1. Re at the Mo/TiN coincidence phase boundary, (110) plane of Mo against the Ti-terminated (111) plane of TiN, solute occupying the most compressed Mo site, one per 0.98 nm², surface cells matched 14:13, rotated by 0.8°, TiN strained 0.2% and -2.7%: r2SCAN (remark: not checked against measurements; an idealized interface, with no sites tried inside the TiN) ΔE_seg (bulk Mo substitutional reference, negative = exothermic segregation) -0.07 eV
2. gas-phase reaction WO2Br → WO2 + Br: a collision-limit estimate on ωB97M(2)//PBE0-D3(BJ) with Lindemann falloff (remark: not checked against measurements) upper-limit log10 k (k in s⁻¹) at 300 °C with 100 Pa of N2 as bath gas -23.7
3. solid Ti(C7H13BN)Cl3, molecular crystal, space group P21, 2 formula units per primitive cell: r2SCAN+rVV10//rev-vdW-DF2 (remark: the same calculation in rev-vdW-DF2 missed its lab check on differences between like compounds) sublimation energy at 0 K without ZPE 103.2 kJ/mol, latent heat of sublimation at 298 K 99.1 kJ/mol
4. amorphous indium gallium zinc oxide with an atomic ratio of In:Ga:Zn = 10:1:1, In atom (bonded to 6 O; 3.31 Å from the defect) at an O vacancy holding two H (charge 0; as two H on metals; the missing O was bonded to 4 In; nearest metals In at 2.1 Å, In at 2.2 Å, In at 2.3 Å, In at 2.3 Å and In at 3.4 Å): r2SCAN (remark: not checked against measurements; a learned potential made the glass; with the core hole its sign may differ) initial-state In 1s core-level binding energy shift relative to the In average in the defect-free film -0.61 eV, ΔEB(In 1s, initial state) with respect to the same site in the defect-free cell -0.06 eV
5. amorphous indium gallium zinc oxide with an atomic ratio of In:Ga:Zn = 2:1:2, Zn atom (bonded to 4 O; 2.45 Å from the defect) at interstitial H (charge +1; as a hydroxyl; nearest metals Zn at 2.4 Å, Zn at 2.5 Å, In at 2.8 Å, Ga at 3.0 Å and In at 3.1 Å): LAK on r2SCAN geometries (remark: such values missed their lab check; a learned potential made the glass) nuclear quadrupole coupling constant C_Q of ⁶⁷Zn 16.3 MHz
6. Ga–In pair (neutral atoms, isolated), lowest state found, referenced to the free atoms: scalar-relativistic CCSD(T) (remark: not checked against measurements) interatomic potential energy U(r) at r = 2.4 Å -0.952 eV
7. bare Mo(110) slab, surface Mo atom (bonded to 10 Mo, and to F of the adsorbate; level with the adsorbate-free surface's top heavy atom; one of 3 alike) beside reacted CF2 (split into CF (on Mo) and F (on Mo)), areal coverage of 0.89 per square nanometer: PBEsol ΔSCF on r2SCAN+rVV10 geometries (remark: its lab check passed, but had no case like this; other products may be lower) Mo 3d5/2 XPS peak position on a Fermi-referenced binding-energy scale calibrated with one measured line 227.82 eV, Mo 3d5/2 CLS relative to the substrate component -0.08 eV
8. InGaZnO4 with an amorphous structure, O atom (bonded to 1 Ga and 2 Zn; 3.58 Å from the defect) at interstitial H (charge +1; as a hydroxyl; nearest metals In at 2.5 Å, Ga at 2.6 Å, Ga at 2.7 Å, Zn at 2.7 Å and In at 3.0 Å): LAK on r2SCAN geometries (remark: such values missed their lab check; a learned potential made the glass) ¹⁷O quadrupole coupling constant (C_Q) 4.41 MHz
9. threefold-coordinated Si atom bonded to two Si and one O, close to the interface of HfO2/SiO2 on Si(001), 0.5 Å into the Si from interface 4, the lower (001) face of Si against SiO2, total charge 0, reaction: Si-H + H2O → Si-OH + H2: HISS + transition-state theory with a kT/h prefactor (remark: one path at one site in one model; the products have a lower arrangement; not checked against measurements) zero-point-corrected log10 of the reverse reaction rate in s⁻¹ at 125 °C -6.1, zero-point-corrected log10 of the reverse reaction rate in s⁻¹ at 400 °C 1.9
10. O2* → 2 O* on Cp-precovered Ru(0001) (1.3 Cp/nm²), 1.59 nm² of surface per periodic cell: optB88-vdW//rev-vdW-DF2 (remark: the same calculation in rev-vdW-DF2 missed its lab check on clean surfaces' barriers; any barrier to entering the layer is left out) transition-state level on the energy profile, with the gas-phase reactant as zero -2.42 eV
11. monoclinic HfO2 in P21/c, interstitial Co, charge +3, spin 1, about Ci symmetry, nucleus: Co with 4 O at 1.82 to 1.84 Å and 2 Hf at 2.59 Å, part of the defect and with the most spin: PBEsol on HSE06 geometries (remark: another electronic state than HSE06's) atomic spin population (Voronoi partitioning) 1.576 electrons
12. gaseous IrHCl⁺, cation of: chlorohydridoiridium: ωB97M-V//ωB97X-D3(BJ) ground-state spin multiplicity (2S + 1) 3
13. an isolated pair of neutral B and Mn atoms, lowest electronic state found, head-on collision, by centre-of-mass energy: scalar-relativistic Hartree-Fock (remark: not checked against measurements) distance of closest approach at 3000 eV 0.1901 Å
14. surface reaction CH3N(CH)NH2_ads → CH3NCH_ads + NH2_ads over Ni(111): rev-vdW-DF2 (remark: not checked against measurements) ΔE_rxn (species adsorbed separately) -1.40 eV
15. alpha-quartz silicon dioxide, gallium at the silicon position, charge +1, spin 1, about C1 symmetry, nucleus: O with 2 Si at 1.59 to 1.64 Å, 2.48 Å from the atom with the most spin: DD-PBE0 on HSE06 geometries (remark: HSE06, which gave the structure, may spread the hole too far) ¹⁷O Fermi contact term -3.98 MHz, ¹⁷O anisotropic HFCC A_aniso (A∥ = A_iso + 2A_aniso) -8.17 MHz, atomic spin population (Voronoi partitioning) 0.084 electrons
16. amorphous indium gallium zinc oxide with an atomic ratio of In:Ga:Zn = 1:3:6, O atom (bonded to 1 Ga and 3 Zn at 1.93 to 2.09 Å), defect-free quenched configuration #1: HSE06 on r2SCAN geometries (remark: such values missed their lab check; a learned potential made the glass; the sign means little, as η is near 1) ¹⁷O quadrupole coupling constant (C_Q) -1.24 MHz
17. gas-phase dissociation Ru(acac)2(CO) → Ru(acac)(CO) + acac, acac: acetylacetonato: ωB97M-V//ωB97X-D3(BJ) (remark: not checked against measurements) BDE(0 K) 3.71 eV
18. gas-phase dissociative ionization e⁻ + Rh(thd) → Rh⁺ + thd + 2 e⁻, thd: 2,2,6,6-tetramethyl-3,5-heptanedionato: PBE0-D3(BJ)//ωB97X-D3(BJ) (remark: not checked against measurements; a ground state's spin is unsure; an atom's spin-orbit lowering may be too small) 0 K thermochemical limit for the reaction 10.82 eV
19. Rh (metallic rhodium) in Fm-3m, no. 225, diffusion of interstitial hydrogen, over-barrier hopping only: r2SCAN + harmonic transition-state theory (remark: this method missed its lab check on activation energies) log10 of the diffusion coefficient in m²/s at 100 °C -12.5, log10 of the diffusion coefficient in m²/s at 400 °C -9.7, log10 of the diffusion coefficient in m²/s at 800 °C -8.5, apparent activation energy of the diffusion coefficient at 400 °C 0.45 eV, log10 D0 (D0 in m²/s, T = 400 °C) -6.4
20. amorphous indium gallium zinc oxide with an atomic ratio of In:Ga:Zn = 5:1:3, O atom (bonded to 2 In and 1 Ga; 3.68 Å from the defect) at an O vacancy (charge 0; the missing O was bonded to 2 In, 1 Ga and 1 Zn; nearest metals Ga at 1.7 Å, Zn at 1.7 Å, In at 2.5 Å, In at 3.0 Å and Ga at 3.5 Å): r2SCAN (remark: such values missed their lab check; a learned potential made the glass) ¹⁷O quadrupole coupling constant (C_Q) 4.89 MHz, quadrupole asymmetry parameter η 0.46
21. gaseous MoCp2Br2⁻, doublet, in loosely held pieces, anion of: dibromobis(cyclopentadienyl)molybdenum: B2GP-PLYP-D3(BJ)//ωB97X-D3(BJ) electronic energy difference E(quartet) − E(doublet) 0.69 eV
22. L1_2 Al3Sc(111)/C/L1_2 Al3Sc(111) junction with 11.5 C atoms/nm², written bottom/top, close-packed rows ∥, the two leads aligned with each other: RPBE (remark: the same calculation in r2SCAN missed its lab check; an idealized interface) W_sep at the weakest cut 1.95 J m-2
23. M-phase (P21/c) ZrO2 (110) film with 8 layers of metal ions and vacuum on both sides, 4 H2O adsorbed on each surface per 39 Å² cell: r2SCAN+rVV10 (remark: not checked against measurements) mean cation q_Bader (cation layer 1 from the surface, two-face average) 2.69 e, mean cation q_Bader (cation layer 2 from the surface, two-face average) 2.68 e, mean cation q_Bader (cation layer 3 from the surface, two-face average) 2.68 e, mean cation q_Bader (cation layer 4 from the surface, two-face average) 2.68 e
24. amorphous Si2N2O surface with 1.7 NH2/nm², 3.4 OH/nm² and 3.4 NH/nm², etch step (*O)SiF3 + HF(g) → *OH + SiF4(g) (HF breaking the last Si-O back bond; once the site has reacted with 2 HF; the site also has a dative bond to *NH2), at the Si that starts bonded to F at 1.64, F at 1.64, F at 1.67, N at 1.75 and O at 1.77 Å, whose 1.77 Å bond breaks, 1.18 nm² cell: RPBE//r2SCAN+rVV10 (remark: r2SCAN+rVV10 missed its lab check on barriers; a higher saddle may lie on the way; its edge-sharing tetrahedra may be unusually reactive; one patch of a glass that a learned potential made; one site of one small amorphous model; the reference surface relaxed to a lower form; the saddle covers only a later part of the step; the surface is metastable, as it has a lower form) reaction barrier measured from the adsorbed initial state 2.32 eV, ETS (relative to separated reactants) 1.86 eV
25. third intermediate in the aqueous cleavage of the Si-O bond of SiF3-OSi(OH)3 (a cluster model of SiO2) by OH⁻ with N(CH3)4⁺, 3 further explicit waters, etchant at 1 mol/L, its parts already together, associative path; at this point: adduct: ωB97M-V/SMD//B3LYP-D4 WBI(Si–O_leaving) 0.31, intrinsic atomic orbital partial charge on the central silicon atom 1.94 e, IAO charge on the leaving O -0.85 e
26. the gas-phase dissociative electron attachment e⁻ + SiCl2(NH2)2 → SiCl2(NH2) + NH2⁻: r2SCAN-D4//ωB97X-D3(BJ) (remark: not checked against measurements) 0 K thermochemical limit for the reaction 3.90 eV
27. amorphous indium gallium zinc oxide with an atomic ratio of In:Ga:Zn = 3:2:1, O atom (bonded to 2 In and 1 Zn at 1.96 to 2.07 Å), defect-free quenched configuration #2: HSE06 on r2SCAN geometries (remark: such values missed their lab check; a learned potential made the glass) ¹⁷O quadrupole coupling constant (C_Q) 5.31 MHz
28. wurtzite AlN co-doped with Ga (8.33% of cation sites) and Lu (8.33% of cation sites), stress-free, Al40Ga4Lu4N48 SQS supercell, one configuration: PBEsol (remark: the same calculation in r2SCAN+rVV10 missed its lab check) electromechanical coupling coefficient k_t² 8.1 %
29. P-doped amorphous SiO2 (PSG) with eight Si atoms for every P atom (simulation cell Si32P4O74), one NH3 molecule: transition-state theory on r2SCAN on r2SCAN+rVV10 geometries (remark: not checked against measurements; the glass is a bond-switching model; may hold only below about 10^3 Pa; uncertain by an order of magnitude or more; a real film may be far more permeable; in some cells a lower path may be missing) log10 of the permeability coefficient in mol/(m·s·Pa) at infinite dilution and 25 °C, median over 5 simulation cells -23.7
30. pseudomorphic aluminum on niobium (100): RPBE (remark: the same calculation in r2SCAN+rVV10 missed its lab check on wetting) ΔE per atom for adding monolayer 1 from unstrained bulk metal (< 0 for wetting) -1.12 eV, layer 2 addition energy per atom, relative to the equilibrium bulk metal 0.22 eV, layer 3 addition energy per atom, relative to the equilibrium bulk metal -0.11 eV, γ(1 ML/substrate) − γ(bare substrate), with μ_metal = E_bulk -1.61 J m-2, −E_ads per atom for the first monolayer, relative to free atoms (positive = bound) 4.27 eV, energy cost per atom of placing the first monolayer in the second layer, with the substrate's top layer above it 1.08 eV
31. sublimation 1/2 Ga2(C6H14N3)2(Et)4(s) → GaC10H24N3(g), molecular crystal, SG P-1, 1 f.u./primitive cell: rev-vdW-DF2 (remark: this method missed its lab check on differences between like compounds; this functional's sublimation energies depend on the pseudopotentials) sublimation energy at 0 K without ZPE 181.8 kJ/mol, enthalpy of sublimation at 298 K, estimated as the static sublimation energy minus 2RT 176.8 kJ/mol
32. initially bare CoSi2(111), ending in a Si-Co-Si trilayer, after adsorbing 16.4 H per nm², reaction H(g) → H(surface), simulation cell with a 1.10 nm² cross-section parallel to the surface: RPBE//r2SCAN+rVV10 (remark: not checked against measurements) mean differential reaction energy over the range from zero to this coverage -2.40 eV